Calculations on a (100) slab of Ge4Mo2Si2W [Fmm2] (9.2 Å slab) with r²SCAN yield a work function Φ of 4.29 eV. With optB88-vdW, we obtain for a (100) slab of Ca2GePt2 [Fdd2] (9.7 Å slab) a work function Φ of 3.59 eV. With PBEsol, we obtain for a (010) slab of Ag7Ga2Zn2 [Imm2] (17.6 Å slab) a work function Φ of 4.36 eV. With HSE12s, we obtain for a (001) slab of Au3Bi2In2 [C2/m] (5.7 Å slab) a work function Φ of 4.03 eV. Calculations on a (100) slab of RhSn4 [P4/nbm] (12.6 Å slab) with MS0 yield a work function Φ of 4.25 eV. With HSE06, we obtain for a (100) slab of Ba2CaSr6 [C2/m] (12.6 Å slab) a work function Φ of 2.45 eV. With r²SCAN+D3(BJ)-ATM, we obtain for the (10-11) surface of hcp Ru [P63/mmc] (10.2 Å film) a work function Φ of 4.96 eV. As measured, Ru (hexagonal close packed, P63/mmc) has a work function of 4.71 eV. With HSE12, we obtain for a (001) slab of La4OZn2 [I4/mmm] (14.6 Å slab) a work function Φ of 2.11 eV. With HSE06, we obtain for a (001) slab of GeNb [P2_13] (10.2 Å slab) a work function Φ of 4.08 eV. Calculations on a (110) slab of As2Mo [C2/m] (6.1 Å slab) with HSE06 yield a work function Φ of 4.78 eV. Calculations on a slab cut parallel to the (001) plane of Ag6Au3In2 (≈10-Å-thick layer with the outermost Ag substituted by Co, indices in the ordered crystal's lattice basis) with r²SCAN (remark: doubtful) yield a work function Φ of 4.11 eV. Calculations on the (010) surface of LaPtAuAl5 [Imm2] (10.9 Å film) with vdW-DF-cx yield a work function Φ of 3.86 eV. With LDA, we obtain for a (100) film of Ti2Pt2In (about 7 Å thick (on the ordered crystal's own axes), with Au for the outermost Pt) a work function Φ of 4.60 eV. Calculations on a (001) slab of PRhTa [Pnma] (3.6 Å slab) with HISS yield a work function Φ of 4.02 eV. Calculations on a (110) slab of AuNiSb [F-43m] (8.5 Å slab) with HSE06 yield a work function Φ of 4.75 eV. With r²SCAN+SOC, we obtain for a (100) slab of AgPd2Sc2 [P4/mbm] (11.0 Å slab) a work function Φ of 3.60 eV. With HSE06, we obtain for a (001) slab of GeTaTi [I4/mmm] (7.1 Å slab) a work function Φ of 3.69 eV. With WC, we obtain for a (11-20) slab of PPtY [P-6m2] (12.2 Å slab) a work function Φ of 4.08 eV. Calculations on a (10-10) slab of AlHf2MgNi4 [P-3m1] (10.7 Å slab) with HSE06 yield a work function Φ of 3.72 eV. With r²SCAN, we obtain for a (10-10) slab of Al3RhSc3Si2 [P-62m] (22.8 Å slab) a work function Φ of 3.45 eV. Calculations on a slab cut parallel to the (10-10) plane of In3Ir2Mg3Pd (≈13-Å-thick layer with the outermost In substituted by Al, indices in the ordered crystal's lattice basis) with PBEsol yield a work function Φ of 4.04 eV. Calculations on the (10-10) surface of Hf3PdNi2Al3 [P-62m] (12.0 Å film) with PBEsol yield a work function Φ of 4.03 eV. With r²SCAN, we obtain for a (100) slab of LaMg2Pt2 [I4/mmm] (6.1 Å slab) a work function Φ of 3.53 eV. Calculations on a (100) slab of Ge5Y2 [Pmmn] (7.8 Å slab) with r²SCAN+rVV10 yield a work function Φ of 3.70 eV. Calculations on a (110) slab of NSZr4 [I4_1md] (8.4 Å slab) with r²SCAN yield a work function Φ of 3.06 eV. Calculations on a (110) slab of Al2Ca4N [I4_1/amd] (8.5 Å slab) with HSE06 yield a work function Φ of 2.75 eV. With LDA, we obtain for the (100) surface of YbCu2Si2 [I4/mmm] (5.9 Å film) a work function Φ of 4.41 eV. Calculations on a (11-20) slab of AlAuTi [P6_3/mmc] (8.8 Å slab) with r²SCAN yield a work function Φ of 4.66 eV. Calculations on a (100) slab of CaFeNP [P4/nmm] (5.4 Å slab) with HSE06 (remark: doubtful) yield a work function Φ of 3.19 eV. With LDA, we obtain for the (010) surface of Rb2Li2PbO4 [C2/m] (5.1 Å film) a work function Φ of 3.93 eV. Calculations on the (100) surface of Sr2GdO4 [Pbam] (15.3 Å film) with PBEsol yield a work function Φ of 5.09 eV. With HSE06, we obtain for the (110) surface of ScNbRuRh [F-43m] (8.9 Å film) a work function Φ of 4.29 eV.